Computed values

formula	space group	case	functional	result	experiment
Cr₃CoTe₈	#12	-	r²SCAN+rVV10	E_exf 27.77 meV/Å²	-
Bi₂ZnTi₄	#140	-	r²SCAN+rVV10	bulk elastic modulus 83 GPa	-
Hf7TiSn8O32	Fmmm	(011) surface	DFT (r2SCAN)	E_surf 1.41 J/m2	-
Ca4S3	R-3m	-	vdW-DF3-opt2	energy barrier for interlayer sliding 5.11 meV/Å²; sliding energy barrier (higher value if there are two interlayer gaps) 5.11 meV/Å²	-
In₆Ni₃La(001)	#59	-	the study of adsorption in BEEF-vdW (on RPBE's structures)	Bayesian error estimate σ for the adsorption energy of hydrogen (BEEF-vdW) 0.11 eV; BEEF-vdW uncertainty in the adsorption energy of CO 0.14 eV; Bayesian error estimate (BEEF-vdW) for the difference in hydrogen and CO adsorption energies 0.15 eV	-
ZnCd₂Te₂S	#36	-	r²SCAN+rVV10	E_form -0.61 eV/atom	-
Bi₁₅YO₂₄(010)	#6	-	r²SCAN+rVV10	E_surf 0.56 J/m2	-
AlNi₃Li₂O₆	#5	-	DFT (r2SCAN)	shear modulus 99 GPa; elastic modulus (E) 248 GPa	-
Ni₃Co₂Th(010)	#65	-	the study of adsorption in BEEF-vdW (on RPBE's structures)	BEEF-vdW uncertainty in the adsorption energy of OH 0.31 eV; Bayesian error estimate σ for the adsorption energy of chlorine (BEEF-vdW) 0.19 eV; Bayesian error estimate (BEEF-vdW) for the difference in chlorine and OH adsorption energies 0.16 eV	-
Fe₂ErSi₂	#139	-	DFT (r2SCAN)	E_form -0.59 eV/atom	-
Sr3Sc2O5Se	P4/mmm	-	hybrid DFT (HSE06)	theoretical Eg (direct) 4.28 eV; theoretical Eg (with SOC) 4.14 eV	-
BiZr₃Te	#11	-	DFT (r2SCAN)	atomic volume 25.0 Å³/atom	-
Pr2ScNbO7	Imma	-	hybrid DFT (HSE06)	density ρ 5.93 g/cc; energy above the convex hull of competing phases 27 meV/atom	-
YAl7Si16O40(O2)4	P1	-	r²SCAN+rVV10	bulk elastic modulus 60 GPa	-
Zr₂SiAs₃(001)	#115	-	DFT (r2SCAN)	electron work function 5.35 eV	-
HgGd₂S₄	#227	gap: HSE06, wavelength: 589, thickness: 500	r²SCAN with independent particles and HSE06's gap	polarization anisotropy of the absorption onset 0.01 eV; α at λ = 589 nm 2.61 per μm; maximum theoretical power conversion efficiency (PCE) of a solar absorber layer 500 nm thick 29.2 %; electronic contribution to the relative permittivity at the independent-particle level 6.51	-
InPdSb	#131	-	DFT (r2SCAN)	net magnetic moment μ 0.00 μB per atom	-
K2PbO3	Cmc21	-	HSE06+D3	theoretical electronic band gap 2.92 eV	-
Sn₄Ir₇B₃(101̄0)	#176	-	DFT (r2SCAN)	electron work function 4.72 eV	-
Pd₅Sr(0001)	#191	-	DFT (r2SCAN)	E_surf 1.46 J/m2	-
In2SbP	P-4m2	-	DFT (r2SCAN)	atomic volume 30.2 Å³/atom	-
double perovskite WCa₃O₆	-	-	hybrid DFT (HSE06)	E_form -2.85 eV/atom	formation enthalpy -2930.5 kJ/mol (298 K)
AlSnO₄B	#62	-	HSE06 with spin-orbit coupling where it matters, over all directions	CBM effective mass 1.31 m_0	-
Cd₂BaSb₂	#164	-	r²SCAN+rVV10	net magnetic moment μ 0.00 μB per atom	-